Simulation summary

crystal & symmetry & system & functional & result & expt. \\
\hline
MgAu₂SiS₄ & I4̄2m & - & GGA-PBEsol & min. optical phonon freq. at Γ (imag. as negative) -43.99 cm⁻¹ & - \\
C₁₀H₈Br₂Cl₂N₂Pt & P1̄ & under 4 GPa pressure & PET-MAD-S 1.6+D3(BJ) (machine-learned potential) & min. optical phonon freq. at Γ (imag. as negative) 51.16 cm⁻¹ & - \\
cyclohexasulfur (S) & - & under 0.5 GPa pressure & PET-OMAD-S+D3(BJ) (machine-learned potential) & min. optical phonon freq. at Γ (imag. as negative) 115.3 cm⁻¹ & - \\
HfOS & P2₁3 & -1.5% strain applied along the [001] axis & GGA-PBEsol & min. optical phonon freq. at Γ (imag. as negative) 102.8 cm⁻¹; average high-frequency dielectric constant 7.353; direction-averaged n(0) 2.712 & - \\
BaLiPt & P4/nmm & - & GGA-PBEsol & min. optical phonon freq. at Γ (imag. as negative) 52.47 cm⁻¹ & - \\
Ga₂AlNP₂ & P3m1 & - & SevenNet-0 (machine-learned potential) & min. optical phonon freq. at Γ (imag. as negative) 44.49 cm⁻¹ & - \\
CdScAlSe₂Te₂ & C2 & - & PET-MAD-S 1.6 (machine-learned potential) & min. optical phonon freq. at Γ (imag. as negative) 46.62 cm⁻¹ & - \\
Li₂CuAsS₄ & Pc & - & PET-MAD-S 1.6 (machine-learned potential) & min. optical phonon freq. at Γ (imag. as negative) 65.86 cm⁻¹ & - \\
Pb4CdSe3Te2 & R-3m & - & PET-OMat-S (machine-learned potential) & min. optical phonon freq. at Γ (imag. as negative) 19.87 cm⁻¹ & - \\
LaPdAl & C2/m & - & MACE-MPA-0 (machine-learned potential) & min. optical phonon freq. at Γ (imag. as negative) 57.90 cm⁻¹ & - \\
Au₆Cu₂Zn & Fmmm & - & GGA-PBEsol & min. optical phonon freq. at Γ (imag. as negative) 58.26 cm⁻¹ & - \\
MnFe₄PdPt₂ & Pmmm & - & MACE-MPA-0 (machine-learned potential) & min. optical phonon freq. at Γ (imag. as negative) 85.99 cm⁻¹ & - \\
tetragonal Y₂Ge₂O₇ & - & - & r²SCAN & min. optical phonon freq. at Γ (imag. as negative) 65.10 cm⁻¹; average high-frequency dielectric constant 3.488; direction-averaged n(0) 1.868; optical birefringence (extraordinary minus ordinary) -0.013 & refractive index = 1.84 \\
C₄H₁₅B₁₁Br₆Sn & P1̄ & - & rVV10 & min. optical phonon freq. at Γ (imag. as negative) 19.10 cm⁻¹ & - \\
B₆P₃AsSb₂ & P3m1 & - & PET-MAD-S 1.6 (machine-learned potential) & min. optical phonon freq. at Γ (imag. as negative) 70.70 cm⁻¹ & - \\
TiWInC & P6₃mc & - & HSE & min. optical phonon freq. at Γ (imag. as negative) 62.49 cm⁻¹ & - \\
RbAgPtF₆ & P312 & - & GGA-PBEsol & min. optical phonon freq. at Γ (imag. as negative) 28.11 cm⁻¹; average high-frequency dielectric constant 2.487; direction-averaged n(0) 1.577; optical birefringence (extraordinary minus ordinary) -0.184 & - \\
Ti₅Te₆Se₂ & C2/m & - & MACE-MPA-0 (machine-learned potential) & min. optical phonon freq. at Γ (imag. as negative) 47.76 cm⁻¹ & - \\
Ir3PbB & R-3m & - & MACE-MPA-0 (machine-learned potential) & min. optical phonon freq. at Γ (imag. as negative) 57.29 cm⁻¹ & - \\
O3-type NaCoO₂ & - & -1% strain applied along the [11̄00] axis & GGA-PBEsol & min. optical phonon freq. at Γ (imag. as negative) 199.1 cm⁻¹ & - \\
CaNiSi₂ & P6₃/mmc & - & GGA-PBEsol & min. optical phonon freq. at Γ (imag. as negative) 91.59 cm⁻¹ & - \\
Hf2TiVO8 & Pmm2 & - & PET-OMat-S (machine-learned potential) & min. optical phonon freq. at Γ (imag. as negative) -249.0 cm⁻¹ & - \\
Mn2FePt2CoAl2 & P-4m2 & - & PET-OMat-S (machine-learned potential) & min. optical phonon freq. at Γ (imag. as negative) 88.40 cm⁻¹ & - \\
HfTiN2 & Pmmn & - & PET-OMat-S (machine-learned potential) & min. optical phonon freq. at Γ (imag. as negative) 120.1 cm⁻¹ & - \\